Computed values

| Crystal | Symmetry | Case | Method | Remark | Result |
|---|---|---|---|---|---|
| AlN | P63mc | ordered alloy with Y substituting for 1 of 8 Al atoms, wurtzite structure, neutral Al7YN8 cell of symmetry P3m1, in shear on (10-10) along [-12-10], other stresses relaxed | RPBE | - | true shear stress (at 1.4% shear strain) 1.20 GPa; true shear stress (at 3.5% shear strain) 2.97 GPa; true shear stress (at 7% shear strain) 5.67 GPa; true shear stress (at 10.5% shear strain) 7.94 GPa; true shear stress (at 14% shear strain) 9.71 GPa; true shear stress (at 17.5% shear strain) 11.0 GPa |
| cubic MgO | Fm-3m | in shear on (111) along [11-2], other stresses relaxed | RPBE | past the first instability in r2SCAN | true shear stress (at 21% shear strain) 17.8 GPa; true shear stress (at 24.5% shear strain) 19.5 GPa; true shear stress (at 28% shear strain) 20.8 GPa; true shear stress (at 31.5% shear strain) 21.8 GPa; true shear stress (at 35% shear strain) 22.3 GPa; true shear stress (at 38.5% shear strain) 22.5 GPa |
| cubic Si | Fd-3m | in shear on (111) along [1-10], other stresses relaxed | PBEsol | - | true shear stress (at 1.4% shear strain) 0.75 GPa; true shear stress (at 3.5% shear strain) 1.86 GPa; true shear stress (at 7% shear strain) 3.59 GPa; true shear stress (at 10.5% shear strain) 5.03 GPa; true shear stress (at 14% shear strain) 6.08 GPa; true shear stress (at 17.5% shear strain) 6.93 GPa |
| Al | Fm-3m | in shear on (110) along [1-10], other stresses relaxed | PBEsol | past the first instability in r2SCAN | true shear stress (at 21% shear strain) 5.30 GPa; true shear stress (at 22.8% shear strain) 5.16 GPa; true shear stress (at 24.5% shear strain) 4.39 GPa |
| W | Im-3m | in shear on (110) along [1-10], other stresses relaxed | r2SCAN | - | true shear stress (at 1.4% shear strain) 2.56 GPa; true shear stress (at 3.5% shear strain) 6.27 GPa; true shear stress (at 7% shear strain) 11.8 GPa; true shear stress (at 10.5% shear strain) 16.8 GPa; true shear stress (at 14% shear strain) 20.1 GPa; true shear stress (at 15.8% shear strain) 20.6 GPa |
| NbN | Fm-3m | in shear on (111) along [11-2], other stresses relaxed | PBEsol | in r2SCAN the structure is unstable, or nearly so, even before it's strained | true shear stress (at 1.4% shear strain) 2.02 GPa; true shear stress (at 3.5% shear strain) 5.32 GPa; true shear stress (at 7% shear strain) 10.1 GPa; true shear stress (at 8.8% shear strain) 12.1 GPa; true shear stress (at 9.6% shear strain) 12.6 GPa; true shear stress (at 10.5% shear strain) 12.7 GPa |
| Rh | Fm-3m | under a constant hydrostatic pressure of 4 GPa, in shear on (111) along [11-2], other stresses relaxed, stress and strain counted from the hydrostatic state | PBEsol | - | true shear stress (at 1.4% shear strain) 2.19 GPa; true shear stress (at 3.5% shear strain) 5.29 GPa; true shear stress (at 7% shear strain) 9.73 GPa; true shear stress (at 10.5% shear strain) 12.9 GPa; true shear stress (at 12.2% shear strain) 13.8 GPa; true shear stress (at 14% shear strain) 14.3 GPa |
| C | Fd-3m | in shear on (110) along [1-10], other stresses relaxed | RPBE | - | true shear stress (at 42% shear strain) 126.7 GPa; true shear stress (at 45.5% shear strain) 122.7 GPa |
| Ge | Fd-3m | ordered alloy with Sn substituting for 1 of 2 Ge atoms, neutral GeSn cell of symmetry F-43m, in shear on (111) along [11-2], other stresses relaxed | r2SCAN | - | true shear stress (at 21% shear strain) 3.91 GPa; true shear stress (at 24.5% shear strain) 3.98 GPa; true shear stress (at 28% shear strain) 3.92 GPa; true shear stress (at 31.5% shear strain) 3.81 GPa |
| TaN | Fm-3m | in shear on (001) along [110], other stresses relaxed | r2SCAN | in r2SCAN the structure is unstable, or nearly so, even before it's strained | true shear stress (at 1.4% shear strain) 0.63 GPa; true shear stress (at 3.5% shear strain) 1.67 GPa; true shear stress (at 7% shear strain) 3.91 GPa; true shear stress (at 10.5% shear strain) 5.72 GPa; true shear stress (at 14% shear strain) 7.31 GPa; true shear stress (at 15.8% shear strain) 7.64 GPa |
| hexagonal GaN | P63mc | wurtzite structure, in shear on (11-20) along [0001], other stresses relaxed | PBEsol | - | true shear stress (at 21% shear strain) 18.2 GPa; true shear stress (at 24.5% shear strain) 20.8 GPa; true shear stress (at 28% shear strain) 23.1 GPa; true shear stress (at 31.5% shear strain) 25.0 GPa |
| cubic GaAs | F-43m | in shear on (001) along [110], other stresses relaxed | PBEsol | - | true shear stress (at 1.4% shear strain) 0.78 GPa; true shear stress (at 3.5% shear strain) 1.91 GPa; true shear stress (at 7% shear strain) 3.76 GPa; true shear stress (at 10.5% shear strain) 5.48 GPa; true shear stress (at 14% shear strain) 6.96 GPa; true shear stress (at 17.5% shear strain) 8.18 GPa |
| cubic Mo | Im-3m | in shear on (112) along [11-1], other stresses relaxed | r2SCAN | - | true shear stress (at 1.4% shear strain) 1.88 GPa; true shear stress (at 3.5% shear strain) 4.75 GPa; true shear stress (at 7% shear strain) 9.17 GPa; true shear stress (at 10.5% shear strain) 12.6 GPa; true shear stress (at 14% shear strain) 15.1 GPa; true shear stress (at 17.5% shear strain) 16.6 GPa |
| Ta | Im-3m | in shear on (112) along [11-1], other stresses relaxed | PBEsol | - | true shear stress (at 1.4% shear strain) 0.88 GPa; true shear stress (at 3.5% shear strain) 2.18 GPa; true shear stress (at 7% shear strain) 4.20 GPa; true shear stress (at 8.8% shear strain) 4.79 GPa; true shear stress (at 9.6% shear strain) 4.91 GPa; true shear stress (at 10.5% shear strain) 4.98 GPa |
| LiNbO3 | R3c | LiNbO3-type structure, in shear on (0001) along [2-1-10], other stresses relaxed | PBEsol | - | true shear stress (at 1.4% shear strain) 0.82 GPa; true shear stress (at 3.5% shear strain) 2.08 GPa; true shear stress (at 7% shear strain) 4.22 GPa; true shear stress (at 10.5% shear strain) 6.03 GPa; true shear stress (at 12.2% shear strain) 6.64 GPa; true shear stress (at 14% shear strain) 6.94 GPa |
| cubic SiC | F-43m | in shear on (111) along [1-10], other stresses relaxed | PBEsol | - | true shear stress (at 1.4% shear strain) 2.10 GPa; true shear stress (at 3.5% shear strain) 5.22 GPa; true shear stress (at 7% shear strain) 10.2 GPa; true shear stress (at 10.5% shear strain) 14.8 GPa; true shear stress (at 14% shear strain) 18.8 GPa; true shear stress (at 17.5% shear strain) 22.2 GPa |
| trigonal La2O3 | P-3m1 | A-type structure, in shear on (10-11) along [-12-10], other stresses relaxed | RPBE | the indices depend on the axes' setting, which may be turned 180° about c from the usual one | true shear stress (at 1.4% shear strain) 0.13 GPa; true shear stress (at 3.5% shear strain) 0.31 GPa; true shear stress (at 7% shear strain) 0.65 GPa; true shear stress (at 10.5% shear strain) 1.10 GPa; true shear stress (at 14% shear strain) 1.59 GPa; true shear stress (at 17.5% shear strain) 2.08 GPa |
| trigonal SiO2 | P3121 | α-quartz structure, in shear on (11-20) along [0001], other stresses relaxed | RPBE | the indices depend on the axes' setting, which may be turned 180° about c from the usual one | true shear stress (at 28% shear strain) 16.0 GPa; true shear stress (at 31.5% shear strain) 18.1 GPa |
| ZrB2 | P6/mmm | AlB2-type structure, in shear on (10-10) along [0001], other stresses relaxed | PBEsol | - | true shear stress (at 21% shear strain) 46.0 GPa; true shear stress (at 24.5% shear strain) 50.0 GPa; true shear stress (at 28% shear strain) 52.8 GPa; true shear stress (at 29.8% shear strain) 53.0 GPa |
| cubic AuAl2 | Fm-3m | fluorite-type structure, in shear on (001) along [100], other stresses relaxed | PBEsol | the structure may change to another form before the highest stress | true shear stress (at 21% shear strain) 3.76 GPa |
| cubic Fe | Im-3m | in shear on (110) along [1-11], other stresses relaxed | PBEsol | functionals differ widely for this metal | true shear stress (at 1.4% shear strain) 1.26 GPa; true shear stress (at 3.5% shear strain) 3.08 GPa; true shear stress (at 7% shear strain) 5.85 GPa; true shear stress (at 10.5% shear strain) 8.02 GPa; true shear stress (at 14% shear strain) 9.12 GPa; true shear stress (at 17.5% shear strain) 9.62 GPa |
| cubic CaF2 | Fm-3m | fluorite-type structure, in shear on (001) along [100], other stresses relaxed | PBEsol | past the first instability in r2SCAN | true shear stress (at 45.5% shear strain) 9.89 GPa; true shear stress (at 49% shear strain) 9.55 GPa |
| orthorhombic NiSi | Pnma | MnP-type structure, axes b < a < c, in shear on (001) along [010], other stresses relaxed | RPBE | not well converged with the k-mesh, so an early peak may not be real | true shear stress (at 10.5% shear strain) 6.73 GPa; true shear stress (at 12.2% shear strain) 6.44 GPa; true shear stress (at 14% shear strain) 6.67 GPa; true shear stress (at 17.5% shear strain) 7.45 GPa |
| cubic Al3Sc | Pm-3m | L12 structure, in shear on (111) along [11-2], other stresses relaxed | PBEsol | - | true shear stress (at 1.4% shear strain) 1.09 GPa; true shear stress (at 3.5% shear strain) 2.62 GPa; true shear stress (at 7% shear strain) 4.71 GPa; true shear stress (at 10.5% shear strain) 5.98 GPa; true shear stress (at 12.2% shear strain) 6.21 GPa; true shear stress (at 13.1% shear strain) 6.24 GPa |
| RuAl | Pm-3m | in shear on (110) along [001], other stresses relaxed | PBEsol | past the first instability in r2SCAN | true shear stress (at 21% shear strain) 18.5 GPa; true shear stress (at 22.8% shear strain) 18.6 GPa; true shear stress (at 24.5% shear strain) 18.5 GPa; true shear stress (at 28% shear strain) 18.0 GPa |
| cubic TiN | Fm-3m | in shear on (111) along [-1-12], other stresses relaxed | RPBE | past the first instability in r2SCAN | true shear stress (at 17.5% shear strain) 24.5 GPa; true shear stress (at 21% shear strain) 25.9 GPa; true shear stress (at 24.5% shear strain) 26.0 GPa; true shear stress (at 28% shear strain) 25.1 GPa |